Computed values

## ordered Ge₂.₅Si₀.₅N₄ (I-4, no. 82)
GLLB-SC results
mean electron effective mass: 0.26 m_e

## rhombohedral FeBiO₃, +0.5% biaxial strain in the (0001) plane
DFT-PBE results
remark: doubtful
mean electron effective mass: 8.85 m_e

## ZrSi₅N₈ (I-4, no. 82), -0.75% biaxial strain in the (001) plane
DFT (LDA) results
remark: doubtful
mean electron effective mass: 1.02 m_e

## MgZn2O3 (Imm2)
DFT-PBE results
mean electron effective mass: 0.23 m_e

## SnTi₂Ba₃O₉ (Cmmm, no. 65), +2.4% uniaxial strain along [100]
r2SCAN+D3(BJ)-ATM results
mean electron effective mass: 2.06 m_e

## Bi₂O₂BrI (P4mm, no. 99)
PBE+D3 results
mean electron effective mass: 0.38 m_e

## PbBr2 (P42/mnm), +1% biaxial strain in the (001) plane
DFT-PBE results
mean electron effective mass: 0.31 m_e

## TiLaNO₂ (Pmma, no. 51)
DFT-r2SCAN results
mean electron effective mass: 0.51 m_e